Simulation summary

compound	space group	case	functional	remark	result
electron-induced cleavage of a free GeF(OH) molecule into neutral GeF, the OH⁺ fragment ion and 2 outgoing electrons	-	-	ωB97M-V//ωB97X-D3(BJ)	not checked against measurements	thermochemical threshold at 0 K 17.58 eV
solid ZnCl₂	Pna21	etch reaction ZnCl2(s) + N2H4(g) → ZnCl2(N2H4)(g)	RPBE//r²SCAN+rVV10	only r2SCAN+rVV10 has a lab check's verdict	overall reaction energy per atom removed -0.22 eV